## AgZn₄ (space group C2/m), neutral Zn antisite on the Ag site (ZnAg), supercell size: 30 atoms
r²SCAN+D4 results
density of states within about 0.4 eV of the Fermi level: 0.287 states/eV per atom

## CsCl-type NpAs (space group Pm-3m), neutral Np vacancy, 32-atom cell
SOGGA results
remark: doubtful
density of states within about 0.4 eV of the Fermi level: 2.540 states/eV per atom
spin polarisation near the Fermi level: 71.60 %
net spin moment of the cell: 52.16 μB
largest spin moment on one atom: 3.713 μB

## V₅S₄ (space group I4/m), substitutional Ru on the vanadium site (Ru_V) (7-fold site), 6.67% Ru substitution
optPBE-vdW results
density of states within about 0.4 eV of the Fermi level: 0.659 states/eV per atom

## Ca3Au8Si3 (space group P-1)
HSE06 results
density of states within about 0.4 eV of the Fermi level: 0.302 states/eV per atom